{"compound": "Ru2IrCuAl2", "space_group": "No. 22", "method": "PET-OMAD-S (machine-learned potential)", "heat of formation [eV atom⁻¹]": -0.1}
{"compound": "YAgP", "space_group": "No. 187", "method": "HSE06", "heat of formation [eV atom⁻¹]": -0.8}
{"compound": "Ni5In", "space_group": "No. 189", "method": "HSE06", "remark": "doubtful", "heat of formation [eV atom⁻¹]": 0.0}
{"compound": "Ba2Al7Sn", "space_group": "No. 115", "method": "PET-OMat-S (machine-learned potential)", "heat of formation [eV atom⁻¹]": -0.3}
{"compound": "La2MnZnN", "space_group": "No. 123", "method": "r2SCAN", "heat of formation [eV atom⁻¹]": -0.8}
{"compound": "Ti2Re", "space_group": "No. 164", "method": "r2SCAN", "heat of formation [eV atom⁻¹]": -0.3}
{"compound": "AlB2-type MgB2", "space_group": "P6/mmm", "method": "BLYP", "heat of formation [eV atom⁻¹]": -0.2, "measured": "formation enthalpy -0.192 eV/atom (298 K)"}
{"compound": "In2AlGaB2Sb6", "space_group": "No. 1", "method": "optB88-vdW", "remark": "doubtful: it includes the strain energy of another functional's geometry", "heat of formation [eV atom⁻¹]": 0.2}
{"compound": "MgZn7SSe7", "space_group": "No. 156", "method": "optB88-vdW", "remark": "doubtful: it includes the strain energy of another functional's geometry", "heat of formation [eV atom⁻¹]": -0.8}
{"compound": "RuPtP", "space_group": "No. 216", "method": "SevenNet-l3i5 (machine-learned potential)", "heat of formation [eV atom⁻¹]": -0.3}
{"compound": "K2NaI2Br", "space_group": "Immm", "method": "HSE06", "heat of formation [eV atom⁻¹]": -1.7}
{"compound": "Hf2GaC", "space_group": "No. 166", "method": "RPA@r2SCAN", "heat of formation [eV atom⁻¹]": -0.8}